DFT results

* zinc blende BN, Mg substitutional on B adjacent to H in an interstitial position, charge 0, nearly C3v symmetry: PBEsol at r²SCAN's lattice hydrogen–nitrogen bond distance in the defect center 1.012 Å, d(H···N) from the defect H to the closest acceptor it faces 1.698 Å